Compound & Symmetry & Case & Functional & Remark & Result \\
\hline
K$_{2}$Te$_{3}$ & Pnma & point defect S$_{Te}$ (6-fold site), substituted fraction x = 1/24 & GGA-PBEsol & - & theoretical widest gap near the Fermi level 0.404 eV; theoretical gap between filled and empty levels 0.404 eV \\
CdCu$_{2}$SiSSe$_{3}$ & Cm & (010) slab, 4.0 Å slab & HSE & - & theoretical smallest direct gap 3.039 eV \\
MoZr$_{5}$Hf$_{2}$C$_{4}$N$_{4}$ & Cm & far configuration & r²SCAN & - & density of states within about 0.4 eV of the Fermi level 0.270 states/eV per atom \\
PtCo$_{2}$Fe$_{6}$ & Immm & - & r²SCAN & - & volume 12.2 Å³/atom \\
Ir$_{3}$Zr$_{2}$Mg & P4/mmm & point defect Ni$_{Ir}$ (next to 6 Ir, 4 Mg and 4 Zr), substituted fraction x = 1/12 & HSEsol & - & density of states within about 0.4 eV of the Fermi level 0.392 states/eV per atom \\
ordered Sn$_{0.5}$Ge$_{0.5}$ & P2$_{1}$ & point defect Va$_{Sn}^{×}$ (site 2 of 3), tin-rich, 24 atoms/cell & PBEsol+SOC & doubtful: it includes the strain energy of another functional's geometry & formation energy 1.71 eV \\
CuPdBa$_{2}$N & P4/mmm & point defect C$_{N}$, substituted fraction x = 1/6 & r2SCAN+SOC & - & density of states within about 0.4 eV of the Fermi level 0.287 states/eV per atom \\
Ga$_{6}$Ir$_{2}$CeLa & Amm2 & - & r²SCAN & doubtful & density of states within about 0.4 eV of the Fermi level 1.062 states/eV per atom \\
Nb$_{3}$Zr$_{2}$Hf$_{2}$N$_{7}$ & C2/m & (100) slab, 9.9 Å slab & HSE12+SOC & doubtful & density of states within about 0.2 eV of the Fermi level 0.326 states/eV per atom \\
NbPdSi & Pnma & Pb substituting for Nb, 12.5% Pb & DFT-LDA & - & density of states within about 0.4 eV of the Fermi level 0.602 states/eV per atom \\
Rb$_{2}$AsP$_{2}$ & Fmmm & point defect As$_{P}^{×}$, 50-atom supercell, elemental reference states & MACE-MPA-0 (machine-learned potential) & - & formation energy 0.09 eV \\
AlAuCaSr & Amm2 & - & HSE & - & density of states within about 0.2 eV of the Fermi level 0.693 states/eV per atom; mean Fermi velocity 5.234 10⁵ m/s \\